thermal ALD NiSi film deposited on the nickel/silicon-terminated (111) face of NiSi by pulsing Ni(Me-amd)2 first and SiH₃CH₃ second, doses: 10 Pa for 2 s then 100 Pa for 10 s, with 5 s purges, Me-amd: N,N'-dimethylacetamidinate by a mean-field microkinetic model on r2SCAN+rVV10//rev-vdW-DF2 (worse than guessing on published processes) (remark: this model missed its lab check; growth from the precursor alone may be false; the precursor already loosens a ligand as it lands; the model has no sink for the precursor's carbon, so any that stays limits growth; no growth of NiSi, with solid C favoured; that may be false, as this functional puts deposition too far uphill) → net Ni deposition per ALD cycle at 100 °C 0.00 atoms/nm², net Si deposition per ALD cycle at 100 °C 0.00 atoms/nm²
thermal ALD of Ni2Si on Ni-terminated δ-Ni2Si(100) (axes b < a < c) from Ni(Me-amd)2, then SiH3Cl, doses: 10 Pa for 2 s then 100 Pa for 10 s, with 5 s purges, Me-amd: N,N'-dimethylacetamidinate by a mean-field microkinetic model on RPBE//rev-vdW-DF2 (worse than guessing on published processes) (remark: this model missed its lab check; growth from the precursor alone may be false; the precursor already loosens a ligand as it lands; the model has no sink for the precursor's carbon, so any that stays limits growth; saturation is unsure, as dense layers rebuild the surface; unlimited, CVD-like growth from an endless supply of gas, off the film's composition) → net Ni deposition per ALD cycle at 400 °C 130000 atoms/nm², net Si deposition per ALD cycle at 400 °C 270000 atoms/nm²
thermal ALD, film: NiSi₂, starting surface: NiSi₂(111), Si-terminated, pulse sequence: NiCl₂, SiH₂Cl₂, doses: 10 Pa for 2 s then 100 Pa for 10 s, with 5 s purges by a mean-field microkinetic model on r2SCAN+rVV10//rev-vdW-DF2 (worse than guessing on published processes) (remark: this model missed its lab check; growth from the precursor alone may be false; some by-products' volatility is assumed; saturation is unsure, as dense layers rebuild the surface; self-limited growth, off the film's composition) → net Ni deposition per ALD cycle at 300 °C 2.7 atoms/nm², net Si deposition per ALD cycle at 300 °C 1.4 atoms/nm²